Computed values

When V8Ru (I4/mmm) is calculated with HSE12s, the mean density of states in a window of roughly ±0.4 eV centred on EF is 1.001 states/eV per atom.